First-principles data

ωB97M-V/SMD//B3LYP-D4 with no outer waters run on [TiO(C2H5NO2)2(H2O)3]²⁺ in aqueous solution, distorted octahedral, singlet, ligand bound by 2 carboxyl O, protonated at amine N ×2; ligand, in any protonation state: glycinate finished: intrinsic atomic orbital charge on Ti = 1.42 e, mean intrinsic atomic orbital charge per glycinate ligand = 0.34 e, intrinsic atomic orbital charge on the oxo ligand = -0.61 e, mean intrinsic atomic orbital charge per water ligand = 0.17 e, intrinsic atomic orbital charge on the most positive H = 0.453 e
ωB97M-V/SMD//B3LYP-D4 with no outer waters run on [Ti(C5H7O2)2(H2O)2]²⁺ in aqueous solution, octahedral, singlet, ligand bound by 4 carbonyl O; ligand, in any protonation state: acetylacetonate finished: intrinsic atomic orbital charge on Ti = 1.58 e, mean intrinsic atomic orbital charge per acetylacetonate ligand = -0.03 e, mean intrinsic atomic orbital charge per water ligand = 0.24 e, intrinsic atomic orbital charge on the most positive H = 0.458 e